{"formula": "tetragonal WGeSi", "sg": "I4mm, No. 107", "xc": "PBEsol", "C33 [GPa]": 455.8, "C44 [GPa]": 177.7}